Simulation summary

rev-vdW-DF2 run on bare Cu(111), ordered monolayer of the thiol C10H5F17S (R-SH → RS* + ½ H2, R = 1H,1H,2H,2H-perfluorodecyl), 3.04 molecules per nm², 1 per cell (remark: this kind of calculation missed its lab check; without the metal adatoms that real thiolates bind) finished: film thickness from the topmost atom of the uncoated substrate to the topmost atom of the monolayer, ignoring hydrogen = 12.1 Å
rev-vdW-DF2 run on unmodified ruthenium (0001), ordered monolayer of the thiol C12H23F3S (R-SH → RS* + ½ H2, R = 12,12,12-trifluorododecyl), grafting density 3.97 molecules/nm², 1 per simulation cell (remark: this kind of calculation missed its lab check) finished: film thickness from the topmost atom of the uncoated substrate to the topmost atom of the monolayer, ignoring hydrogen = 13.9 Å
rev-vdW-DF2 run on bare rutile TiO2(110), ordered monolayer of the thiol C4H10S (R-SH → RS* + H*, R = butyl, H* on a surface anion), grafting density 3.49 molecules/nm², 2 per simulation cell (remark: this kind of calculation missed its lab check; sensitive to the slab's thickness; protons moved, so the layer isn't quite the equation's product) finished: film thickness from the topmost atom of the uncoated substrate to the topmost atom of the monolayer, ignoring hydrogen = 4.4 Å
rev-vdW-DF2 run on bare (0001)-oriented α-Al₂O₃ substrate, ordered monolayer of the carboxylic acid C13H10O2 (R-COOH → RCOO* + H*, R = biphenyl-4-yl, H* on a surface anion), grafting density 3.41 molecules/nm², 2 per simulation cell (remark: this kind of calculation missed its lab check) finished: film thickness from the topmost atom of the uncoated substrate to the topmost atom of the monolayer, ignoring hydrogen = 9.9 Å